According to RPBE//rev-vdW-DF2, the elementary step SiH2I2* → SiHI2* + H* on the Ni/Si-terminated NiSi(111) surface precovered by 1.9 acac nm⁻² (1.54 nm² cell, acac: acetylacetonate) (remark: not checked against measurements) has a reaction energy (each species adsorbed separately) of -0.88 eV.